HF2⁻-induced splitting of WO2(OH)-OWO2OH (WO3 model cluster) at its W–O bond under aqueous conditions, extra explicit waters: 3, etchant: 1 M, path: new group binds to the metal first; ωB97M-V/C-PCM//B3LYP-D4 (remark: this method missed its lab check; in ωB97M-V/SMD it lies below a neighboring minimum, so is no barrier from that side; includes the metal's uptake of water; the metal may hold too few waters; forms with a further bridge, which can be much lower, were left out); Gibbs energy of the first transition state relative to the separated reactants (W-F forms, 25 °C) -75.6 kJ/mol; Gibbs energy of the third transition state relative to the separated reactants (W-O breaks, 25 °C) -75.3 kJ/mol
breaking of the germanium–germanium bond in Ge(SiH3)2(OH)-GeH3 (a molecular model of SiGe) by reaction with liquid water, associative mechanism, in pure water, 3 extra water molecules treated explicitly; r²SCAN-D4/SMD//B3LYP-D4 (remark: this method missed its lab check; in ωB97M-V/SMD it lies below a neighboring minimum, so is no barrier from that side); Gibbs energy of the first transition state relative to the separated reactants (Ge-O forms and H transfer, 25 °C) 112.7 kJ/mol; Gibbs energy of the third transition state relative to the separated reactants (H transfer, 25 °C) 122.6 kJ/mol; Gibbs energy of the fourth transition state relative to the separated reactants (H transfer, 25 °C) 118.7 kJ/mol